First-principles data

At the HSE06 level, an Ir dopant on a Zr site (IrZr) in monoclinic ZrO$_2$ (P2$_1$/c) (charge +3, spin 2, about C1 symmetry, nucleus: Zr with 7 O at 2.04 to 2.26 Å, 3.23 Å from the atom with the most spin) (remark: hardly checked against measurements for such a metal; the isotropic part is numerically unsure by about 3 MHz; the isotropic part lacks core polarization) shows an A(⁹¹Zr) principal value (smallest in magnitude) of -3.63 MHz, an intermediate-magnitude principal value of the ⁹¹Zr hyperfine tensor of -3.96 MHz and a largest-magnitude principal value of the ⁹¹Zr hyperfine tensor of -6.34 MHz.